Computed values

Formula  System  Functional  Work function Φ [eV]
NaCl-type USb  (001) surface, 9.1 Å thin film  rMS-RPBEl  3.49